First-principles data

Within LDA, BaSrTi2O6 [Fm-3m] (remark: doubtful: the cell and its end members may not have kept one structure) is found to have an energy of mixing from SrTiO3 and BaTiO3 in the I4/mcm structure of 8.557 meV/atom.